First-principles data

Crystal & Space group & Method & C$_{V}$ per unit volume at 298 K from PBEsol harmonic phonons [MJ/(m³·K)] \\
\hline
Rb$_{2}$Mg$_{2}$HF$_{5}$ & P4/mmm & derived from r²SCAN and from harmonic phonons (PBEsol) & 2.54 \\
ε-TaN & P$\bar{6}$2m & derived from r²SCAN and from harmonic phonons (PBEsol) & 2.61 \\